LDA predicts that Mo$_2$SSe$_3$ [P-3m1] (biaxial ε$_∥$ = +1.5%, (0001) plane) has a hole mass (harmonic mean over directions) of 0.885 m_e, an energy relative to the unstrained cell of 6.377 meV/atom and a mean in-plane stress, positive in tension of 3.524 GPa.
r2SCAN gives Sr$_2$InVO$_6$ [Fm-3m] (remark: doubtful) a hole mass (harmonic mean over directions) of 1.218 m_e.
r2SCAN gives SnO2 [Fddd] (remark: doubtful) a hole mass (harmonic mean over directions) of 4.166 m_e.
PBE predicts that TiWO$_5$ [I4mm] (remark: doubtful) has a hole mass (harmonic mean over directions) of 1.425 m_e.
AM05 gives anatase TiO2 [I41/amd] (+1% biaxial strain in the (110) plane) (remark: doubtful) a hole mass (harmonic mean over directions) of 1.433 m_e. When unstrained TiO2 (anatase, I41/amd) is measured, the hole mass is 0.8 m_e (298 K).
PBE+D4 predicts that NaCuCl2 [Amm2] has a hole mass (harmonic mean over directions) of 1.811 m_e.
AM05 gives Sn$_2$HfZrO$_6$ [P4/mmm] (remark: doubtful) a hole mass (harmonic mean over directions) of 0.385 m_e.
LDA predicts that Ta$_2$O$_5$ [Cmmm] (applied [010]–[100] shear of +1.5%) (remark: doubtful) has a hole mass (harmonic mean over directions) of 2.012 m_e.